First-principles data

Calculations on a freestanding (110)-oriented cubic Fm-3m HfO2 thin film with a thickness of 8 cation layers (with 3 H2O taken up on each face per 36 Å² cell) with LDA on r2SCAN+rVV10 geometries (remark: not checked against measurements; the film left that phase as it relaxed, and what it became depends on the search; some molecules are loosely bound and turn easily; sensitive to the arrangement of H) yield a magnitude of the difference between its faces' vacuum levels of 1.39 eV. With r2SCAN+rVV10, we obtain for a substrate-free ZrO2 film 6 cation layers thick, cut parallel to the (110) plane of the tetragonal P42/nmc crystal (indexed on a 3.6 × 3.6 × 5.2 Å cell, with 2 HCl taken up on each face per 26 Å² cell) (remark: not checked against measurements; it may have no barrier to the lower form; sensitive to the arrangement of H; only metastable) a magnitude of the difference between its faces' vacuum levels of 0.01 eV and a change in ionisation energy from the bare film (from the bulk band edge, mean of both faces) of 0.88 eV. Calculations on an unsupported 8-cation-layer Hf0.5Zr0.5O2 (-101) slab cleaved from the monoclinic P21/c phase (Hf and Zr in alternate planes, with 3 HCl taken up on each face per 35 Å² cell) with r2SCAN on r2SCAN+rVV10 geometries (remark: not checked against measurements; sensitive to the arrangement of H) yield a magnitude of the difference between its faces' vacuum levels of 0.01 eV.